* NbSnS4 [P-6m2, #187]: PET-OMat-S (machine-learned potential) (remark: doubtful: it includes the strain energy of another functional's geometry) formation energy -0.49 eV/atom